DFT results

Compound; Case; Functional; Remark; Result
Si dangling bond (backed by two O and one Si) with added OH near the interface of SiO2 on Si(110); a-SiO2 side of interface 1, d = 1.4 Å; r2SCAN; "one site in one model; the site was built around H, so may be tight; a lower structure may be missing; not checked against measurements"; "binding energy (positive if bound) relative to a free OH radical (charge 0 before and after) 5.52 eV; binding energy (positive if bound) relative to a free OH radical (Fermi level at the VBM of Si) 5.23 eV; binding energy (positive if bound) relative to a free OH radical (Fermi level at mid-gap of Si) 5.52 eV; binding energy (positive if bound) relative to a free OH radical (Fermi level at the CBM of Si) 5.52 eV"
Si dangling bond (backed by two Ge and one O) with added OH near the interface of HfO2/SiO2 on Si0.75Ge0.25(001) strained to Si; Si0.75Ge0.25 side of interface 4, the lower (001) face of Si0.75Ge0.25 against SiO2, 0.4 Å in; r2SCAN; "one site in one model; the site was built around H, so may be tight; a lower structure may be missing; not checked against measurements"; "binding energy (positive if bound) relative to a free OH radical (charge 0 before and after) 5.29 eV; binding energy (positive if bound) relative to a free OH radical (Fermi level at the VBM of Si0.75Ge0.25) 5.29 eV; binding energy (positive if bound) relative to a free OH radical (Fermi level at mid-gap of Si0.75Ge0.25) 5.29 eV; binding energy (positive if bound) relative to a free OH radical (Fermi level at the CBM of Si0.75Ge0.25) 5.20 eV"
a Ga dangling bond (backed by three N) with added OH near the interface of SiO2 on the polar faces of GaN; 0.7 Å into the GaN from interface 1, the Ga face, (0001), of GaN against SiO2; r2SCAN; "one site in one model; the site was built around H, so may be tight; a lower structure may be missing; the defect moves or rebonds away from this site; not checked against measurements"; "binding energy (positive if bound) relative to a free OH radical (charge +1 before and after) 3.43 eV; binding energy (positive if bound) relative to a free OH radical (Fermi level at the VBM of GaN) 5.31 eV; binding energy (positive if bound) relative to a free OH radical (Fermi level at mid-gap of GaN) 4.13 eV"
Si dangling bond (backed by two N and one O) with added OH near the interface of Si4O5N2 on Si(001); a-Si4O5N2 side of interface 1, d = 1.9 Å; r2SCAN; "one site in one model; the site was built around H, so may be tight; a lower structure may be missing; not checked against measurements"; "binding energy (positive if bound) relative to a free OH radical (charge 0 before and after) 5.66 eV; binding energy (positive if bound) relative to a free OH radical (Fermi level at the VBM of Si) 4.97 eV; binding energy (positive if bound) relative to a free OH radical (Fermi level at mid-gap of Si) 5.35 eV; binding energy (positive if bound) relative to a free OH radical (Fermi level at the CBM of Si) 5.66 eV"